{"compound": "Si", "system": "S_Si–Pt_Si complex, charge -1, spin 1/2, about Cs symmetry, nucleus: Pt with 4 Si at 2.35 to 2.79 Å and 1 S at 2.40 Å, part of the defect and with the most spin", "method": "r²SCAN on HSE06 geometries", "remark": "transition-metal guests' couplings missed their lab check; this charge is never the stable one; much of the isotropic part may be the PAW potential's error; the orbital term is left out, and may be large; in a test radical the isotropic part was over 25% off the all-electron value", "isotropic hyperfine interaction a_iso with platinum-195 [MHz]": -370}